DFT results

We ran r²SCAN on a sulfur-site vacancy paired with a tungsten dopant on a molybdenum site (V_{S}–W_{Mo}) in 2H-MoS2 [P63/mmc] (polytype 2H, measured unit-cell dimensions, charge q = 0) and found that its average Bader charge of 2 Mo atoms 4.1 Å from the defect center is 1.23 e and its average Bader charge of 2 S atoms 4.6 Å from the defect center is -0.61 e.